Calculated properties

* Si substituting for one Mo atom at a depth of 3.0 Å in Mo(100): BEEF-vdW on rescaled rev-vdW-DF2 geometries (remark: the same calculation in rev-vdW-DF2 missed its lab check on pure metals) substitutional energy of Si at the Mo site (μ_Si and μ_Mo from the pure solids) -0.59 eV, energy of segregation from the corresponding site 4.6 Å deep to this site (negative if favorable) -0.50 eV
* the reaction AlH(CH3)Cl* → Al(CH3)Cl* + H* on Al/Sc-terminated Al3Sc(111): harmonic transition-state theory on RPBE//rev-vdW-DF2 log10(k_1/s⁻¹), forward step, T = 200 °C 12.7, log10(k_1/s⁻¹), forward step, T = 300 °C 12.8, log10(k_1/s⁻¹), forward step, T = 400 °C 12.8, 300 °C reverse rate constant per site at unit coverages, log10(k/s⁻¹) 9.0, reactive sticking coefficient at 300 °C (log10) 0.0
* amorphous Zr2Al2O7, reaction Al-O + H2O → Al-OH + H-O of one molecule with one Al-O bond, at one 1.82 Å bond picked as typical, with the attacked Al bonded to 5 O, and the leaving O to 1 Al and 2 Zr at angles of 108° and 136° to the bond, before the molecule comes: r2SCAN+rVV10 (remark: a learned potential made the glass) QTAIM charge of the attacked Al center 2.51 e, partial charge (Bader) on the leaving O -1.40 e
* the bcc Mo(110) / 15 atomic planes of O-terminated monoclinic MoO2(010) / bcc Mo(110) junction, listed from the bottom up, matched at 12:3:12 surface cells, strained by up to 2.8%, each crystal's close-packed rows turned from the last one's by 12° then 12°: r2SCAN + Landauer transport (remark: this method missed its lab check on sharp joins of pure metals; an idealized interface; a layer is distorted or partly rebuilt) spin-up specific resistance 11.1 fΩ m², RA_↓ 12.1 fΩ m²
* In-Ga-Zn oxide (amorphous, 1:2:1 metal atomic ratio), O atom (bonded to 3 Ga at 1.83 to 1.88 Å), quenched sample no. 1, free of defects: r2SCAN with semicore states (remark: such values missed their lab check; a learned potential made the glass) NQCC C_Q for ¹⁷O 5.33 MHz
* cyclo[CH2CH2CH2CH2CH2CH2] adsorbed on Si-terminated C54-TiSi2(111): detailed balance with unit sticking on rev-vdW-DF2 (remark: this method missed its lab check on binding energies) log10 of the desorption rate constant in s⁻¹ at 200 °C 11.0, log10 of the desorption rate constant in s⁻¹ at 300 °C 11.7, log10 of the desorption rate constant in s⁻¹ at 400 °C 12.1
* the reaction Rh(CH2CHCH2)3* → Rh(CH2CHCH2)2(CH2CHCH)* + H* on Rh(211): harmonic transition-state theory on rev-vdW-DF2 (remark: this method missed its lab check on barriers; it probably has a faster way to split) log10(k_1/s⁻¹), forward step, T = 200 °C 8.8, log10(k_1/s⁻¹), forward step, T = 300 °C 9.5, log10(k_1/s⁻¹), forward step, T = 400 °C 10.0, 300 °C reverse rate constant per site at unit coverages, log10(k/s⁻¹) 3.6, reactive sticking coefficient at 300 °C (log10) 0.0
* Σ21 (4-21)[11-2] symmetric tilt grain boundary in rock-salt ZrN: r²SCAN largest interstitial void radius, measured to the nearest nucleus 2.15 Å
* adsorbed SiF3I on Si-terminated tetragonal MoSi2(112): rev-vdW-DF2 (remark: this method missed its lab check) E_ad (negative = bound) -0.37 eV, formation energy referenced to gas-phase HF, SiH4, HI and H2 -4.80 eV
* gas-phase reaction ZrCl3(NHEt) → ZrHCl3 + HN=CHMe: transition-state theory on PBE0-D3(BJ) (remark: not checked against measurements; the saddle lies below the separated products) log10 of the HPL rate constant k∞ in s⁻¹ at 200 °C -7.4, log10 of the HPL rate constant k∞ in s⁻¹ at 300 °C -2.9, log10 of the HPL rate constant k∞ in s⁻¹ at 400 °C -0.2
* the reaction SiFI3* → SiFI2* + I* on Si-terminated MnP-type RhSi(011) (axes b < a < c): harmonic transition-state theory on rev-vdW-DF2 (remark: this method missed its lab check on barriers; no saddle, as the path falls straight to the products) log10(k_1/s⁻¹), forward step, T = 200 °C 13.0, log10(k_1/s⁻¹), forward step, T = 300 °C 13.1, log10(k_1/s⁻¹), forward step, T = 400 °C 13.1, 300 °C reverse rate constant per site at unit coverages, log10(k/s⁻¹) -1.5, reactive sticking coefficient at 300 °C (log10) 0.0
* α-Bi2Te3, C-for-Te substitution (C_Te), Wyckoff position 6c, coordinated by 3 Bi and 2 Te at 3.36 Å on average: r2SCAN+rVV10 (remark: this charge state isn't settled) Q_Bader(C), q = +3 -1.10 e, Q_Bader(C), q = -1 -1.02 e, Q_Bader(C), q = -2 -1.21 e
* Σ41 (910)[001] symmetric tilt grain boundary in fcc Al: GGA-PBEsol (remark: the same calculation in r2SCAN missed its lab check; may depend on the cell's size) grain boundary energy per unit area 0.492 J/m2
* Al2SiO5 in non-crystalline form, one Ar atom, in the ring of 4 Al, 2 Si and 6 O forming one cell's limiting constriction, whose centre lies 1.96 Å from the nearest atom of the undistorted network, shortest contact 2.55 Å for Ar···O: r2SCAN on r2SCAN+rVV10 geometries (remark: not checked against measurements; a learned potential made the glass; bonds of the glass change) energy barrier for permeation from the gas phase to the highest saddle point on the most favourable path through the glass 2.96 eV, activation energy for diffusion, from the most stable site to the top of the easiest path through the glass 2.43 eV
* monoclinic Ga2O3, Mn-for-Ga substitution (Mn_Ga), at the Ga site with 6 O neighbors (average distance 2.00 Å), spin moment 3 μB in the +1 charge state and 4 μB in the 0 charge state: HISS (remark: the host also self-traps holes; such values missed their lab check) emission FWHM at 0 K for hole capture in charge state 0 0.58 eV
* wurtzite BeO [P63mc], C on Be's site, charge -4, C relaxed off the site, like an interstitial beside a vacancy, no free-carrier scattering, 1e20 defects/cm³, averaged over directions: PBEsol (partly with r2SCAN force constants) + T-matrix and Boltzmann transport (remark: the same calculation in r2SCAN missed its lab check on dopants that give free carriers; the defect's scattering is probably a little low) reduction in lattice thermal conductivity at 300 K 74 %, increase in inverse thermal conductivity at 300 K 7.8 m K/kW
* reactant complex (RC) of the silylation YCl3(g) + Si2H6(g) → Y(SiH3)Cl2(g) + SiH3Cl(g), singlet state: ωB97X-D3(BJ) S_rel (298 K, 1 bar, separated reactants as zero) -150.7 J/(mol K), Y–H distance for the extra bond between the two reactants 2.38 Å, Mayer bond order (MBO) of the additional Y–H bond linking the reactants 0.14, Y–Si distance for the extra bond between the two reactants 3.31 Å, Mayer bond order (MBO) of the additional Y–Si bond linking the reactants 0.13, sum of Hirshfeld atomic charges Σq over the fragment from reactant 1 -0.21 e
* amorphous In-Ga-O with In:Ga = 1:1, Ga atom (neighbours O at 1.88, 1.91, 1.91, 1.93 and 1.94 Å; nearest metal Ga at 2.92 Å), quenched sample no. 3, free of defects: LAK ΔSCF on r2SCAN geometries (remark: not checked against measurements; a learned potential made the glass) Ga 2p chemical shift in binding energy, referenced to the average of all Ga sites in the defect-free film -0.03 eV
* the gas-phase reaction TeH(hmds) → Te + SiMe3(NHSiMe3), hmds: bis(trimethylsilyl)amido: transition-state theory on PBE0-D3(BJ) (remark: not checked against measurements; the products need a change of spin) log10 of the HPL rate constant k∞ in s⁻¹ at 200 °C -2.1, log10 of the HPL rate constant k∞ in s⁻¹ at 300 °C 0.5, log10 of the HPL rate constant k∞ in s⁻¹ at 400 °C 2.4
* reaction IrO2F(g) → IrO2(g) + F(g): ωB97M-V//ωB97X-D3(BJ) (remark: not checked against measurements) bond strength (BDE, 0 K) 3.95 eV
* Ba on the Hf sublattice at the 180° domain boundary on (010) in polar orthorhombic Hf0.5Zr0.5O2 (Pca2_1, No. 29), for a defect in the -2 charge state at (0, 0, 0) of the nonpolar parent cell, one per 53 Å² of wall, cation layers alternating along c, tetragonal distortion inverted, polar layers in registry, Pbca-like wall advancing as O moves through the cation plane: LDA on r2SCAN+rVV10 geometries (remark: not checked against measurements; uncorrected for its images' field, which can attract the wall) energy barrier for the domain wall to step through the defect in the easier direction 0.577 eV, harder-direction activation barrier for a domain-wall step across the defect 0.716 eV, highest overall energy barrier for domain-wall motion past the defect in the easier direction 0.919 eV, overall energy barrier for the domain wall to pass the defect, harder direction 1.065 eV
* C-type Y2O3, Mo-for-Y substitution (Mo_Y), Wyckoff 8a site, 6-fold coordinated by O, mean neighbour distance 2.28 Å: r2SCAN with HSE06 band edges max. stable charge state q 3 e
* Ce-doped anatase TiO2 (4 Ce replacing Ti per 8 f.u.), one special quasirandom structure, stress-free, space group P21, ideal anatase axes ordered a ≤ b, monodomain, fixed strain, T = 0 K: LDA (remark: the same calculation in r2SCAN+rVV10 missed its lab check; the anatase cell is probably only metastable; the anatase cell is partly reconstructed; functionals disagree on how polar it is; one mode may be slightly unstable) large-signal permittivity along c over ±1 MV/cm 28.8, electric-field-induced polarisation in the c direction at 1 MV/cm 2.46 μC/cm², stored energy density ∫E dP from 0 to 1 MV/cm along c 1.23 J/cm³
* the aqueous cleavage of the Si-Si bond of SiF3-SiH3 (a cluster model of silicon) by F⁻, 3 further explicit waters, etchant at 1 mol/L, associative path: ωB97M-V/C-PCM//B3LYP-D4 (remark: this method missed its lab check; the change with temperature is unreliable) per-bond log10 TST rate (rate in s⁻¹) for 1 M etchant at T = 80 °C 2.0
* ligand exchange between [Sn(OH)6]²⁻ and C2H4O2 in water (yielding [Sn(C2H3O2)(OH)5]²⁻ + H2O), ligand, in any protonation state: acetate: ωB97M-V/SMD//B3LYP-D4 with 12 explicit outer waters (remark: not checked against measurements, and ωB97M-V/SMD's mean absolute error on binding constants is 1.8 log units) base-10 logarithm of the equilibrium constant at 25 °C 5.2, standard Gibbs free energy of reaction at 25 °C -29.8 kJ/mol
* hydroxylated m-HfO2(-111) surface (OH coverage: 2.3 nm⁻² terminal, 2.3 nm⁻² bridging), band of the symmetric Mo-O stretch of O bonded to Hf and Mo (mixed with the skeletal bend at Hf bonded to seven O; one mode per cell) at the reacting site after the step O-H* + MoO2Cl2 → O-MoO2Cl* + HCl, computational cell 1.3 nm² in area: GGA-PBEsol (remark: the product may have lower forms) average bond length for the stretching mode 1.762 Å
* NiSi [No. 62], vacancy-assisted Sn migration, Si sublattice, paired with V_Si, lattice parameters b < a < c: optB86b-vdW on r2SCAN geometries (remark: the same calculation in r2SCAN missed its lab check; an upper bound) diffusion activation energy at constant vacancy concentration 1.17 eV
* NH3* + Cl* → NH2* + HCl* on CoSi2(110) (Co/Si termination): r2SCAN+rVV10//rev-vdW-DF2 (remark: the same calculation in rev-vdW-DF2 missed its lab check) E_a relative to separately adsorbed reactants 1.34 eV
* amorphous InGaZnO4 (cooled at 3 K/ps), O atom (neighbours Ga at 1.88 Å (which has 4 O), Ga at 1.88 Å (5 O), In at 2.07 Å (5 O); 3.93 Å from the defect) at an O vacancy (charge 0; the missing O was bonded to 2 In, 1 Ga and 1 Zn; nearest metals Zn at 1.5 Å, In at 1.9 Å, Ga at 2.1 Å, In at 3.0 Å and Ga at 3.6 Å): r²SCAN (remark: such values missed their lab check; a learned potential made the glass; includes a lasting rearrangement of the glass) NQCC C_Q for ¹⁷O 5.45 MHz, quadrupole asymmetry parameter η 0.29
* gas-phase dissociative electron attachment e⁻ + Mo(CO)4(CNMe) → Mo(CO)3(CNMe)⁻ + CO, CNMe: methyl isocyanide: r2SCAN-D4//ωB97X-D3(BJ) (remark: not checked against measurements) thermochemical threshold at 0 K 0.29 eV
* wurtzite-type ZnO with strontium substituted on 25% of the cation sites, unstressed single-domain crystal, disorder represented by a single Zn36Sr12O48 quasirandom cell: LDA (remark: the same calculation in r2SCAN+rVV10 missed its lab check; uncertain, as one strain is very soft) d33 24.5 pm/V, d31 -12.7 pm/V, d15 -22.9 pm/V
* single silver atom on the (111) face of nickel: RPBE shortest adatom–Ni bond length at the saddle point of the hop with the lowest activation energy 2.57 Å, perpendicular height at the transition state for the most favourable hop, referenced to the clean surface's highest atom 2.18 Å, atoms-in-molecules (AIM) charge at the saddle point of the minimum-barrier hop 0.06 e, magnitude of the Hirshfeld atomic spin population N↑ − N↓ of the adatom at the easiest hop's saddle point 0.00 Bohr magnetons